## α-cristobalite SiO2(101) surface with 4.9 single silanol groups per nm², C atom (in C8H17FeN2; bonded to H, N and 2 C; one of 2 alike) of the adsorbed product of the step O-H* + Fe(iPr-amd)2 → O-Fe(iPr-amd)* + HiPr-amd (iPr-amd = N,N'-diisopropylacetamidinato), adsorbed at an areal density of 0.61/nm²
r2SCAN+rVV10 results
remark: the product may have lower forms
r(C-H): 1.10 Å
r(C-N): 1.47 Å
bond distance R(C–C): 1.53 Å
height z (z = 0 at the top heavy atom of the adsorbate-free surface): 1.2 Å